1. reaction AlH(CH3)2* → Al(CH3)2* + H* on Al/Sc-terminated Al3Sc(111) precovered with 2.5 (MeCp) per nm², slab area 2.03 × 10⁻¹⁴ cm² per cell: rev-vdW-DF2 (remark: the surface itself rearranges; the layer rearranges into a higher form than its reference, and a lower one may exist; may include a further rebuilding of the surface) transition-state Al–H bond length for the bond being broken 2.36 angstrom, abs(ν<sub>imag</sub>) at the TS, rigid slab 101 cm⁻¹, net atomic Bader charges summed over the adsorbate in the transition state -1.01 e, ZPE difference between transition state and initial state -0.06 eV
2. reaction AlH(CH3)2* → Al(CH3)2* + H* on Al-terminated γ-TiAl(110) precovered with 7.3 I per nm², slab area 1.37 × 10⁻¹⁴ cm² per cell: rev-vdW-DF2 (remark: the layer has a lower arrangement that the search missed; the surface itself rearranges; counts from the reactant's rearranged layer; the search may have missed a lower arrangement of the layer; may include a further rebuilding of the surface; the barrier may be too low, as DFT didn't follow the whole path) transition-state Al–H bond length for the bond being broken 2.06 angstrom, abs(ν<sub>imag</sub>) at the TS, rigid slab 25 cm⁻¹, net atomic Bader charges summed over the adsorbate in the transition state -0.01 e, ZPE difference between transition state and initial state -0.02 eV